When Cs2RuO4 (Pnma) is calculated with a learned potential, on slabs that it relaxed and DFT didn't, the average surface energy of the equilibrium crystal shape from slabs relaxed with a machine-learned potential rather than DFT is 0.29 J m-2, the percentage area of the dominant form in the equilibrium habit, from slabs optimised with a machine-learned interatomic potential and not DFT is 22 %, the equilibrium crystal shape (ECS) flatness (slabs relaxed by ML potential, not DFT) is 1.11, the equilibrium crystal shape (ECS) elongation from MLFF-relaxed slabs without DFT relaxation is 1.04 and the sphericity Ψ of the Wulff construction from slabs optimized with a machine-learned interatomic potential and not with DFT is 0.962.
We ran a learned potential, on slabs that it relaxed and DFT didn't on Sc7As2Te2 (No. 44) and found that its average surface energy of the equilibrium crystal shape from slabs relaxed with a machine-learned potential rather than DFT is 1.16 J m-2, its percentage area of the dominant form in the equilibrium habit, from slabs optimised with a machine-learned interatomic potential and not DFT is 14 %, its equilibrium crystal shape (ECS) flatness (slabs relaxed by ML potential, not DFT) is 1.124, its equilibrium crystal shape (ECS) elongation from MLFF-relaxed slabs without DFT relaxation is 1.09 and its sphericity Ψ of the Wulff construction from slabs optimized with a machine-learned interatomic potential and not with DFT is 0.97.
When zirconium dodecaboride (No. 225) is calculated with a learned potential, on slabs that it relaxed and DFT didn't, the average surface energy of the equilibrium crystal shape from slabs relaxed with a machine-learned potential rather than DFT is 3.14 J m-2, the percentage area of the dominant form in the equilibrium habit, from slabs optimised with a machine-learned interatomic potential and not DFT is 43 %, the equilibrium crystal shape (ECS) flatness (slabs relaxed by ML potential, not DFT) is 1, the equilibrium crystal shape (ECS) elongation from MLFF-relaxed slabs without DFT relaxation is 1 and the sphericity Ψ of the Wulff construction from slabs optimized with a machine-learned interatomic potential and not with DFT is 0.97.
We ran a learned potential, on slabs that it relaxed and DFT didn't on La2Ni3 (No. 64) and found that its average surface energy of the equilibrium crystal shape from slabs relaxed with a machine-learned potential rather than DFT is 1.29 J m-2, its percentage area of the dominant form in the equilibrium habit, from slabs optimised with a machine-learned interatomic potential and not DFT is 24 %, its equilibrium crystal shape (ECS) flatness (slabs relaxed by ML potential, not DFT) is 1.097, its equilibrium crystal shape (ECS) elongation from MLFF-relaxed slabs without DFT relaxation is 1.1 and its sphericity Ψ of the Wulff construction from slabs optimized with a machine-learned interatomic potential and not with DFT is 0.97.
When Zr5Ge3 (No. 193) is calculated with a learned potential, on slabs that it relaxed and DFT didn't, the average surface energy of the equilibrium crystal shape from slabs relaxed with a machine-learned potential rather than DFT is 2.10 J m-2, the percentage area of the dominant form in the equilibrium habit, from slabs optimised with a machine-learned interatomic potential and not DFT is 31 %, the equilibrium crystal shape (ECS) flatness (slabs relaxed by ML potential, not DFT) is 1.122, the equilibrium crystal shape (ECS) elongation from MLFF-relaxed slabs without DFT relaxation is 1 and the sphericity Ψ of the Wulff construction from slabs optimized with a machine-learned interatomic potential and not with DFT is 0.97.
We ran a learned potential, on slabs that it relaxed and DFT didn't on GeSi2O6 (No. 5) and found that its average surface energy of the equilibrium crystal shape from slabs relaxed with a machine-learned potential rather than DFT is 1.29 J m-2, its percentage area of the dominant form in the equilibrium habit, from slabs optimised with a machine-learned interatomic potential and not DFT is 51 %, its equilibrium crystal shape (ECS) flatness (slabs relaxed by ML potential, not DFT) is 2.43, its equilibrium crystal shape (ECS) elongation from MLFF-relaxed slabs without DFT relaxation is 1.1 and its sphericity Ψ of the Wulff construction from slabs optimized with a machine-learned interatomic potential and not with DFT is 0.78.
We ran a learned potential, on slabs that it relaxed and DFT didn't on Nb5Pd2 (I4/mmm) and found that its average surface energy of the equilibrium crystal shape from slabs relaxed with a machine-learned potential rather than DFT is 2.50 J m-2, its percentage area of the dominant form in the equilibrium habit, from slabs optimised with a machine-learned interatomic potential and not DFT is 24.4 %, its equilibrium crystal shape (ECS) flatness (slabs relaxed by ML potential, not DFT) is 1.17, its equilibrium crystal shape (ECS) elongation from MLFF-relaxed slabs without DFT relaxation is 1 and its sphericity Ψ of the Wulff construction from slabs optimized with a machine-learned interatomic potential and not with DFT is 0.96.
We ran a learned potential, on slabs that it relaxed and DFT didn't on La9Ni5O19 (No. 74) and found that its average surface energy of the equilibrium crystal shape from slabs relaxed with a machine-learned potential rather than DFT is 1.409 J m-2, its percentage area of the dominant form in the equilibrium habit, from slabs optimised with a machine-learned interatomic potential and not DFT is 27 %, its equilibrium crystal shape (ECS) flatness (slabs relaxed by ML potential, not DFT) is 1.05, its equilibrium crystal shape (ECS) elongation from MLFF-relaxed slabs without DFT relaxation is 1.03 and its sphericity Ψ of the Wulff construction from slabs optimized with a machine-learned interatomic potential and not with DFT is 0.96.